Computed values

Q: What does PBEsol give for LaTa3O9 in C2/m (-0.8% uniaxial strain along [001]) (remark: doubtful)?
A: The electron band mass is 0.46 m₀.

Task: estimate the PBE result for Ta4NbHfC4 in C2/m, #12.
Answer: N(E) within ~0.2 eV of EF 0.310 states/eV per atom